Ca4ZnIn [C2/c]; r2SCAN; calcium 3d density of states at the Fermi energy per eV per calcium atom: 0.42; zinc 3d density of states at the Fermi energy per eV per zinc atom: 0.005; indium 5s density of states at the Fermi energy per eV per indium atom: 0.013; indium 5p density of states at the Fermi energy per eV per indium atom: 0.53
YScAl6 [#187]; r2SCAN; yttrium 4d density of states at the Fermi energy per eV per yttrium atom: 0.55; scandium 3d density of states at the Fermi energy per eV per scandium atom: 0.69; aluminum 3p density of states at the Fermi energy per eV per aluminum atom: 0.24
La3Ni2Au4 [C2/m]; r2SCAN; lanthanum 5d density of states at the Fermi energy per eV per lanthanum atom: 1.01; lanthanum 4f density of states at the Fermi energy per eV per lanthanum atom: 0.10; nickel 3d density of states at the Fermi energy per eV per nickel atom: 0.55; gold 5d density of states at the Fermi energy per eV per gold atom: 0.069
Fe2IrPt9 [#123]; r2SCAN; iron 3d density of states at the Fermi energy per eV per iron atom: 0.44; iridium 5d density of states at the Fermi energy per eV per iridium atom: 1.58; platinum 5d density of states at the Fermi energy per eV per platinum atom: 0.87
Y3ScCu2 [#26]; r2SCAN; yttrium 4d density of states at the Fermi energy per eV per yttrium atom: 0.75; scandium 3d density of states at the Fermi energy per eV per scandium atom: 1.04; copper 3d density of states at the Fermi energy per eV per copper atom: 0.069
La2MgSnC [P4/mmm]; r2SCAN; lanthanum 5d density of states at the Fermi energy per eV per lanthanum atom: 0.14; lanthanum 4f density of states at the Fermi energy per eV per lanthanum atom: 0.042; tin 5s density of states at the Fermi energy per eV per tin atom: 0.002; tin 5p density of states at the Fermi energy per eV per tin atom: 0.10; carbon 2p density of states at the Fermi energy per eV per carbon atom: 0.26
Bi3Sb [Pmm2]; r2SCAN+rVV10; bismuth 6s density of states at the Fermi energy per eV per bismuth atom: 0.010; bismuth 6p density of states at the Fermi energy per eV per bismuth atom: 0.061; antimony 5s density of states at the Fermi energy per eV per antimony atom: 0.008; antimony 5p density of states at the Fermi energy per eV per antimony atom: 0.072
MnSn3Se4 [#65]; r2SCAN+rVV10; manganese 3d density of states at the Fermi energy per eV per manganese atom: 0.002; tin 5s density of states at the Fermi energy per eV per tin atom: 0.001; tin 5p density of states at the Fermi energy per eV per tin atom: 0.006; selenium 4p density of states at the Fermi energy per eV per selenium atom: 0.001